DFT results

[r²SCAN+SOC] trigonal Sn₃Pb₃Si₂ in P3m1: mean atomic volume = 33.1 Å3/atom
[DFT (LDA)] trigonal CsLiZrF₆ in P312: mean atomic volume = 17.0 Å3/atom
[DFT-PBEsol] tetragonal LiCd₂AlSe₄ in I4̄, at 2 GPa: mean atomic volume = 24.2 Å3/atom
[SevenNet-l3i5 (machine-learned potential)] monoclinic NaLuAs₂O₇ in C2: mean atomic volume = 14.4 Å3/atom
[DFT-r2SCAN] FrRbSe4 in C2/m (remark: doubtful: it relaxed to a cell whose proportions differ from the given one's by over 8%): mean atomic volume = 35.9 Å3/atom
[PET-MAD-S 1.6 (machine-learned potential)] rhombohedral Mg₂Zn₃S₃Se₂ in R3m: mean atomic volume = 22.1 Å3/atom
[DFT-PBEsol] tetragonal Ir₂PtNi in I4̄m2: mean atomic volume = 13.4 Å3/atom
[rVV10] trigonal Bi₄As₂Se₃ in P3̄m1: mean atomic volume = 29.3 Å3/atom
[rev-vdW-DF2] AsH in P21/m: mean atomic volume = 17.0 Å3/atom
[DFT-PBEsol] zinc-blende MgSe in F-43m: mean atomic volume = 26.1 Å3/atom
[DFT-r2SCAN] TiFeCoSi in F-43m: mean atomic volume = 11.5 Å3/atom
[DFT (LDA)] trigonal Ir₂In₃ in P3̄m1: mean atomic volume = 18.8 Å3/atom
[DFT-r2SCAN] rhombohedral Hf₂VMo₂ in R3̄m, +2.4% uniaxial strain along [11-20]: mean atomic volume = 17.5 Å3/atom
[PET-OMAD-S (machine-learned potential)] monoclinic Ag₂Al₂SeS₃ in C2: mean atomic volume = 21.5 Å3/atom
[DFT (LDA)] tetragonal NaAlS₂ in I4̄2d: mean atomic volume = 21.3 Å3/atom
[revTPSS] cubic Al₄SbAs₃ in P4̄3m: mean atomic volume = 24.5 Å3/atom